Calculated properties

| crystal | symmetry | system | functional | remark | result |
|---|---|---|---|---|---|
| B + Sb system (two neutral atoms in free space) | - | in the lowest electronic state located | scalar-relativistic r2SCAN | - | highest occupied orbital energy (0.125 Å apart) -1.52 eV; highest occupied orbital energy (0.15 Å apart) -5.79 eV; highest occupied orbital energy (0.2 Å apart) -8.15 eV; highest occupied orbital energy (0.25 Å apart) -7.94 eV; highest occupied orbital energy (0.3 Å apart) -7.28 eV; highest occupied orbital energy (0.35 Å apart) -6.82 eV |
| Σ5 (001) twist grain boundary in fcc Ir | - | - | r²SCAN | not checked against measurements | work of separation 4.97 J/m² |
| amorphous SiO2 with 4.1 OH per nm² | - | inhibitor layer of chlorotrimethylsilane (bound by SiMe3Cl + H* → SiC3H9* + HCl), 1.45 nm² cell | rev-vdW-DF2//r2SCAN+rVV10 | r2SCAN+rVV10 missed its lab check on layers' densities and losses; one patch of a glass that a learned potential made; the slab has a lower form; this layer may not form | saturation coverage (until sites run out or further molecules gain over 0.5 eV less than the first) 2.8 molecules per nm² |
| MnP-type NiSi | Pnma | titanium-on-nickel substitution (TiNi) | RPBE | not checked against measurements | lowest principal value of the elastic dipole (positive if it expands the crystal) 7.6 eV; middle principal value of the elastic dipole (positive if it expands the crystal) 8.1 eV; highest principal value of the elastic dipole (positive if it expands the crystal) 10.6 eV |
| amorphous InGaZnO4 | - | O atom (bonded to 1 In and 2 Ga; 3.15 Å from the defect) at an O vacancy (charge 0; the missing O was bonded to 2 Ga and 1 Zn; nearest metals Ga at 1.6 Å, Ga at 1.6 Å, Zn at 2.0 Å, Zn at 3.8 Å and In at 3.8 Å) | HSE06 on r2SCAN geometries | such values missed their lab check; a learned potential made the glass | quadrupole coupling C_Q of ¹⁷O 5.85 MHz |
| vertical heterostructure of bottom MoSe2 (AbA), middle WSe2 (BaB) and top WSe2 (AbA) monolayers | - | bottom-up stacking notation, uppercase anions, strained into a commensurate 1×1 cell | rev-vdW-DF2 | not checked against measurements | lattice constant 3.297 Å; interlayer binding energy (per interface) 22.99 meV/Å²; electrostatic potential step (vacuum above minus below) 40.1 mV; out-of-plane 2D polarization (positive upward) 0.355 pC/m |
| C + Te system (two neutral atoms in free space) | - | most stable electronic state found, E = 0 for the dissociated atoms | scalar-relativistic ωB97M-V | not checked against measurements | interaction energy (1 Å apart) 60.34 eV; interaction energy (1.1 Å apart) 37.12 eV; interaction energy (1.2 Å apart) 21.33 eV; interaction energy (1.3 Å apart) 10.85 eV; interaction energy (1.4 Å apart) 4.096 eV; interaction energy (1.5 Å apart) -0.097 eV |
| the gas-phase dissociative ionization e⁻ + PbOCl2 → PbCl2⁺ + O + 2 e⁻ | - | - | B2GP-PLYP-D3(BJ)//ωB97X-D3(BJ) | not checked against measurements | thermochemical threshold energy at 0 K 10.80 eV |
| gas-phase ion-pair formation e⁻ + SiF3(OSiMe3) → SiF3⁻ + OSiMe3⁺ (rearranged) + e⁻ | - | - | r2SCAN-D4//ωB97X-D3(BJ) | not checked against measurements | thermochemical threshold energy at 0 K 9.94 eV |
| pristine C54-TiSi2(001) | - | MoCl5 adsorbed, 1.57 nm² surface unit cell | transition-state theory on rev-vdW-DF2//r2SCAN+rVV10 | not checked against measurements; the slab has a lower form | Arrhenius activation energy of molecular desorption (250 °C) 6.90 eV; log10 of the rate constant of molecular desorption in s⁻¹ (150 °C) -63.2; log10 of the rate constant of molecular desorption in s⁻¹ (250 °C) -47.4; log10 of the rate constant of molecular desorption in s⁻¹ (350 °C) -36.8; log10 of the rate constant of molecular desorption in s⁻¹ (450 °C) -29.1 |
| Hf(OEt)4 adsorbed on 4H-SiC(0001), with one OH on each top Si atom | - | adsorbed without dissociation, 0.56/nm² | r2SCAN+rVV10 | an idealized termination; at best metastable, as a reacted form is lower in r2SCAN+rVV10 | shortest bond from adsorbate Hf to surface O 2.41 Å; shortest hydrogen bond (O-H···O, from the surface's H to the acceptor) 1.41 Å; largest change in Hf-O bond length on adsorption 0.125 Å; largest change in C-O bond length on adsorption 0.022 Å |
| gas-phase dissociative electron attachment e⁻ + TeMe(NHMe) → Te(NHMe)⁻ + CH3 | - | - | ωB97M-V//ωB97X-D3(BJ) | not checked against measurements | thermochemical threshold energy at 0 K 0.58 eV |
| rutile SnO2 | - | phosphorus in an interstitial position (P_i) | r²SCAN | this charge state isn't settled | distance from the P atom to its nearest neighbour, O (charge +5) 1.53 Å; distance from the P atom to its nearest neighbour, O (charge +3) 1.59 Å |
| orthorhombic LaZn2 intermetallic | Imma | r²SCAN meta-GGA geometry, axes labelled b, c, a from longest to shortest | r2SCAN + SOC + Boltzmann transport with a constant relaxation time | the same calculation in r2SCAN missed its lab check on Hall coefficients for a constant mean free path | ordinary weak-field Hall coefficient at 295 K (negative if electron-like) (field along a) -0.088 ×10⁻¹⁰ m³/C; ordinary weak-field Hall coefficient at 295 K (negative if electron-like) (field along b) -1.88 ×10⁻¹⁰ m³/C; ordinary weak-field Hall coefficient at 295 K (negative if electron-like) (field along c) 3.70 ×10⁻¹⁰ m³/C; ordinary weak-field Hall coefficient at 295 K (negative if electron-like) (averaged over directions) 0.580 ×10⁻¹⁰ m³/C |
| a-In–Ga–Zn–O with cation ratio In:Ga:Zn = 1:1:4 | - | O atom (bonded to 3 In and 1 Zn; 2.83 Å from the defect) at an O vacancy (charge 0; the missing O was bonded to 1 In and 3 Zn; nearest metals Zn at 1.5 Å, Zn at 1.7 Å, In at 1.9 Å, Zn at 2.5 Å and Zn at 3.6 Å) | LAK on r2SCAN geometries | such values missed their lab check; a learned potential made the glass | quadrupole coupling C_Q of ¹⁷O 2.07 MHz |
| wurtzite GaN with Ca on 8.33% of the cation sites and Hf on 8.33% of the cation sites | - | (0001) film at -2% biaxial strain, one quasi-random Ga40Ca4Hf4N48 cell, single domain | GGA-PBEsol | not checked against measurements | elastic constant C11 305 GPa; elastic constant C12 147 GPa; elastic constant C13 113 GPa; elastic constant C33 320 GPa; elastic constant C44 68 GPa |
| rhombohedral lithium tantalum oxide (LiTaO3) | R3c | cleavage along the (11-20) plane, isostructural with LiNbO3 | r²SCAN | this method missed its lab check; may depend on the slab's thickness; the slab may have begun to change phase, so it may depend on the thickness; leaves out plastic flow and lattice trapping | Griffith mode-I fracture toughness (lowest over the crack front's directions) 0.81 MPa m^0.5; Griffith mode-I fracture toughness (highest over the crack front's directions) 0.83 MPa m^0.5 |
| β-Si3N4(0001) surface terminated with 6.0 OH nm⁻² and 6.0 NH nm⁻² | - | reaction Ru(PhEt)(Et-chd) → RuC8H12(H)* + C8H10* (addition of the surface's N-H to its Et-chd ligand and its Ru, with what it took from the surface in brackets, in which further bonds part too; Ru(PhEt)(Et-chd) = (1-ethyl-1,4-cyclohexadiene)(ethylbenzene)ruthenium), 1.50 nm² surface unit cell | optB88-vdW//r2SCAN+rVV10 | not checked against measurements; other bonds change too; the path runs on past a lower product; the slab has a lower form | reaction energy (from the separated reactants to the adsorbed products) 0.73 eV |
| single Ru adatom on the Cu(100) surface alloy with 25 at.% Zr in the outermost layer | - | - | r2SCAN+rVV10 | this method missed its lab check on metal adatoms; a lower site may have been missed; the added element's arrangement is assumed; one such structure, met by chance | adsorption energy from the free atom, once it has entered or rearranged the surface -6.290 eV |
| a-InZnO (In:Zn = 2:1) | - | O atom (neighbours Zn at 1.91 Å (which has 5 O), Zn at 1.94 Å (4 O), In at 2.15 Å (4 O); 2.87 Å from the defect) at an O vacancy (charge +1; the missing O was bonded to 3 In; nearest metals In at 1.5 Å, In at 1.9 Å, In at 3.4 Å, Zn at 3.5 Å and In at 3.5 Å) | HSE06 on r2SCAN geometries | not checked against measurements; a learned potential made the glass; it may ionize in a larger cell; this form is never the stable one in HSE06 | isotropic ¹⁷O hyperfine coupling -44.6 MHz; principal ¹⁷O hyperfine value (smallest in size) -33.3 MHz; principal ¹⁷O hyperfine value (middle in size) -33.7 MHz; principal ¹⁷O hyperfine value (largest in size) -66.9 MHz |
| Co impurity in the Σ7 (0001) twist GB of hcp Ru | - | Ru-site substitution at the site of greatest compression, GB area per solute 1.33 nm² | r²SCAN | this method missed its lab check | segregation energy from a substitutional site in bulk Ru (negative if bound) -0.14 eV |
| the gas-phase dissociative electron attachment e⁻ + GeCl2(NMe2)2 → GeCl(NMe2)2 + Cl⁻ | - | - | ωB97M-V//ωB97X-D3(BJ) | not checked against measurements | thermochemical threshold energy at 0 K 0.50 eV |
| Pd5Pb3 | C2/c | r2SCAN structure, axes c < b < a | r2SCAN + Boltzmann transport with a constant mean free path | not checked against measurements | transverse orbital magnetoresistance Δρ/ρ (averaged over three axes, with field times mean free path at 100 T nm) 6.5 %; transverse orbital magnetoresistance Δρ/ρ (averaged over three axes, with field times mean free path at 1000 T nm) 140 %; longitudinal orbital magnetoresistance Δρ/ρ (averaged over three axes, with field times mean free path at 100 T nm) 3.8 %; longitudinal orbital magnetoresistance Δρ/ρ (averaged over three axes, with field times mean free path at 1000 T nm) 51 % |
| cubic CoAl intermetallic | Pm-3m | sulfur in an interstitial position (S_i), S absorbed from S2 gas into its preferred site, coordinated to 4 Co and 2 Al | r2SCAN+rVV10 on rescaled r2SCAN geometries | not checked against measurements; run without spin, though r2SCAN would give the crystal moments; the small cell strains the interstitial, raising its energy | solution energy (without zero-point energy) 5.27 eV; solution energy (with zero-point energy from r2SCAN) 5.33 eV |